Calculated properties

Compound  Space group  System  Functional  Remark  Result
ZrRhZnIn (110)  F$\bar{4}$3m, No. 216  9.1 Å film  DFT-PBEsol  -  N(E) within ~0.2 eV of E$_{F}$ 0.737 states/eV per atom
Ga2AlTe4  I-42m  -  PET-OMAD-S (machine-learned potential)  -  G$_{VRH}$ 9.97 GPa; isotropic Young's modulus in the Voigt–Reuss–Hill (VRH) scheme 26.17 GPa; C11 32.27 GPa; C12 13.63 GPa; C13 21.30 GPa; C33 35.75 GPa
Pt$_{3}$Ga  -  (101) surface slab, about 9 Å thick, with Ni for the outermost Pt  DFT-r2SCAN  doubtful  E$_{vac}$ − E$_{F}$ 4.80 eV
CaPtP  P$\bar{3}$m1, No. 164  neutral calcium monovacancy (V$_{\mathrm{Ca}}$), 54-atom cell, from the pure elements  PET-OMat-S (machine-learned potential)  -  ΔE$_{f}$ 3.86 eV